First-principles data

monoclinic GeSi4C5 (P21) by QSGW with the vertex => bandgap Eg (QSGW + vertex) 3.89 eV, smallest direct gap in vertex-corrected quasiparticle self-consistent GW 4.05 eV
InI (Cmcm) by QSGW with the vertex => bandgap Eg (QSGW + vertex) 1.85 eV, smallest direct gap in vertex-corrected quasiparticle self-consistent GW 1.96 eV
orthorhombic beryllium silicon nitride by QSGW with the vertex => bandgap Eg (QSGW + vertex) 7.85 eV, smallest direct gap in vertex-corrected quasiparticle self-consistent GW 8.02 eV
triclinic Cs2Sb2TeS3 (P-1) by QSGW with the vertex => bandgap Eg (QSGW + vertex) 2.63 eV, smallest direct gap in vertex-corrected quasiparticle self-consistent GW 2.67 eV